DFT results

compound & space group & theory & remark & magnetization M [μB per atom] \\
\hline
mercury aluminum bromide (Hg$_4$AlBr$_4$) & P$\bar{1}$ & r2SCAN+D4 & - & 0.0 \\
CrTiF6 & Imma & r2SCAN+U & - & 0.5 \\
In$_2$Se$_2$S & R3m & r2SCAN+rVV10 & - & 0.0 \\
sodium magnesium chloride (Na$_2$Mg$_3$Cl$_8$) & R$\bar{3}$m & DFT (r2SCAN) & - & 0.0 \\
A-site-ordered perovskite Cu$_3$CdMn$_4$O$_{12}$ & - & DFT-PBE & - & 0.5 \\
YMn2PdO6 & Cmmm & DFT (r2SCAN) & - & 0.7 \\
lithium bismuth selenide (LiBiSe$_2$) & P3m1 & HSEsol & - & 0.0 \\
nickel tantalum telluride (Ni$_2$TaTe$_2$) & Pnma & r2SCAN+rVV10 & - & 0.0 \\
intermetallic LiNi$_2$Ga$_4$ & P4/mmm & DFT (r2SCAN) & - & 0.0 \\
Mo3SeI4 & C2/m & DFT (r2SCAN) & - & 0.0 \\
Fe$_5$Si$_3$O$_{12}$ & R$\bar{3}$c & r2SCAN+U & the magnetic order is undecided & 0.5 \\
K$_4$As$_2$O$_7$ & P1 & DFT-PBE & - & 0.0 \\
Co$_2$IrAs$_3$S$_3$ & P2$_1$ & DFT (r2SCAN) & - & 0.0 \\
potassium platinum phosphide (K$_2$PtP$_2$) & Cmcm & DFT (r2SCAN) & - & 0.0 \\
yttrium palladium silicide (Y$_3$Pd$_4$Si$_4$) & Immm & DFT (r2SCAN) & - & 0.0 \\
yttrium iodide (YI$_3$) & R$\bar{3}$ & HSE06+D3 & - & 0.0 \\